Simulation summary

We ran hybrid DFT (HSE06) on Li₃CuGa₂Al₂Ge₈N₁₆ (Pm, No. 6) and found that its theoretical electronic band gap is 2.4 eV.
We ran hybrid DFT (HSE06) on tin(II) tetraborate (SnB₄O₇) (P2/c, No. 13) and found that its theoretical electronic band gap is 3.9 eV.
We ran hybrid DFT (HSE06) on TlGaO₂ (R32, No. 155) and found that its theoretical electronic band gap is 3.3 eV.
We ran DFT (r2SCAN) on Mn₄Po₃Se (I4̄2m, No. 121) and found that its theoretical electronic band gap is 1.7 eV.
When MgMnZn4Sn6Sb3As9 (P1) is calculated with r²SCAN+rVV10, the theoretical electronic band gap is 0.1 eV.
We ran hybrid DFT (HSE06) on ordered Hg₀.₂₅Zn₀.₇₅Te (I4̄2m, No. 121) and found that its theoretical electronic band gap is 1.6 eV.
When Mg₃Zn₈SnTe₁₂ (P1, No. 1) is calculated with HSEsol, the theoretical electronic band gap is 1.3 eV.
We ran DFT (r2SCAN) on ThTiSi (I4/mmm, No. 139) and found that its theoretical electronic band gap is 0.0 eV.
When HgIn2O4 (Fd-3m) is calculated with hybrid DFT (HSE06), the theoretical electronic band gap is 1.7 eV.
We ran DD-RSH-CAM with spin-orbit coupling on PbBi₆O₈(SO₄)₃ (P1̄, No. 2) and found that its theoretical electronic band gap is 2.5 eV.
When Si₂BP (I4̄2d, No. 122) is calculated with DD-RSH-CAM, the theoretical electronic band gap is 0.9 eV.
When Cs₂Ba₄Ag₂Au₂₁ (C2/m, No. 12) is calculated with DFT (r2SCAN), the theoretical electronic band gap is 0.0 eV.
We ran hybrid DFT (HSE06) on silver gallium diselenide (AgGaSe₂) (P4̄m2, No. 115) and found that its theoretical electronic band gap is 0.9 eV. Experimentally, AgGaSe2 (chalcopyrite, I-42d) has a band gap of 1.83 eV (300 K).
When scheelite-type lead molybdenum oxide is calculated with DFT (r2SCAN), the theoretical electronic band gap is 3.0 eV.
When lanthanum oxycyanamide (La₂O₂(CN₂)) (Cmce, No. 64) is calculated with DFT (r2SCAN), the theoretical electronic band gap is 4.0 eV.
When CsTaAs₂ (C2/c, No. 15) is calculated with hybrid DFT (HSE06), the theoretical electronic band gap is 0.2 eV.